Calculated properties

[r2SCAN+rVV10//rev-vdW-DF2] N2H4 adsorbed on Ru(0001) precovered with 1.3 (Cp) per nm², 1.59 nm² cell (remark: the same calculation in rev-vdW-DF2 missed its lab check on clean surfaces): adsorption energy E_ads (negative = bound) = -1.58 eV
[HISS] H at an interstitial site in amorphous In-Ga-Zn oxide (In:Ga:Zn = 2:1:2 at. ratio) (remark: a learned potential made the glass; not checked against measurements; some of its traps are shallow in r2SCAN, and may ionise in a larger cell): standard deviation of the (+1/-1) charge transition level over sites = 0.28 eV, spread (1σ) of the +1/-1 defect transition level over sites, once any downhill hop has occurred in each charge state = 0.26 eV
[harmonic transition-state theory on r2SCAN+rVV10//rev-vdW-DF2] the reaction CH2N* → CH2* + N* on Si-terminated tetragonal WSi2(112) (remark: the same calculation in rev-vdW-DF2 missed its lab check on barriers; the surface itself rearranges): log10 of the forward rate constant in s⁻¹ at 200 °C = 2.3, log10 of the forward rate constant in s⁻¹ at 300 °C = 4.2, log10 of the forward rate constant in s⁻¹ at 400 °C = 5.5, log10 of the site-normalized backward rate constant in s⁻¹ at unit coverages, 300 °C = -0.9
[DD-RSH-CAM] α-quartz GeO₂, substitutional Ga on the Ge site (Ga_Ge) (remark: this method missed its lab check): most positive thermodynamically stable charge state = 3 e, minimum stable charge q_min = -1 e
[ωB97M-V//ωB97X-D3(BJ)] gaseous MgMe, name: methylmagnesium (remark: not checked against measurements): IE_v = 6.55 eV, adiabatic IP = 6.53 eV, vertical EA = 0.80 eV, adiabatic electron affinity (EA_a) = 0.87 eV, anion vertical electron detachment energy (VEDE) = 0.85 eV
[RPBE ΔSCF on r2SCAN+rVV10 geometries] bare Cu(111), Cl atom (in Cl3MoO; bonded to Mo, and to 2 Cu of the surface) of reacted MoOCl4 (split into Cl3MoO (on Cu) and Cl (on Cu)), coverage 1.14 per nm² (remark: not checked against measurements; other products may be lower): Cl 2p3/2 CLS vs. Mo-bonded Cl in gas-phase MoOCl₄ (WF of the adsorbate-free surface added) = -2.60 eV
[RPBE//r2SCAN+rVV10] Si(100) 2×1 with both atoms of every dimer bearing one H, etch step (*O)(*Si)(*SiH)SiF + HF(g) → (*O)(*SiH)SiF2 + *SiH (HF breaking the Si-Si back bond; O inserted in one of its back bonds), 1.18 nm² surface cell (remark: r2SCAN+rVV10 missed its lab check on barriers): ΔE‡ relative to the adsorbed state = 1.60 eV, transition-state energy relative to the separated reactants = 1.53 eV, Ea,rev = 2.54 eV
[DD-RSH-CAM] zinc blende GaAs, substitutional Hf on the Ga site (Hf_Ga) (remark: this method missed its lab check on levels): E_ZPL (hole capture, initial charge 0) = 1.33 eV, lattice reorganization energy λ (h⁺ capture, initial q = 0) = 0.12 eV, average phonon energy ⟨ħω⟩ for hole trapping at a defect of charge 0 = 23 meV, lower bound to the Huang-Rhys S factor for hole capture at a centre in charge state 0 = 5.4, classical hole capture barrier (q = 0) = 2.93 eV, PL peak position for radiative hole capture by the 0 charge state = 1.21 eV